Within DFT-PBEsol, InAl₂P₃ (space group Pmn2₁, orthorhombic) is found to have a transverse elastic wave velocity in the polycrystal of 3.518 km/s and a θ_D from elastic constants of 416.7 K.